Calculated properties

Within DFT-LDA, Al3As3InP [Pm, No. 6] is found to have a formation energy of -0.41 eV/atom. Within DFT (PBEsol), AlBaSn [P-6m2, No. 187] is found to have a formation energy of -0.50 eV/atom.